PBEsol run on K3Cl2Br in #164, (0001) biaxial strain, ε = +2% finished: average volume per atom = 28.0 Å^3/atom